Computed values

β-silver aluminum oxide(010), 6.9 Å film by HSE06@PBE => VBM depth below vacuum 7.1 eV